With DFT (r2SCAN), we obtain for hexagonal SrY<sub>4</sub>Si<sub>3</sub>O<sub>13</sub> [P-6, no. 174] a formation energy of -3.56 eV per atom.
Calculations on Ti2CuAl3 [R-3m] with DFT (r2SCAN) yield a largest atomic moment of 0.73 μB, a magnetisation of 0.23 T, a size of the spin polarisation at Fermi level of 41 % and a lead of parallel spins over the best other order of 13 meV per magnetic atom.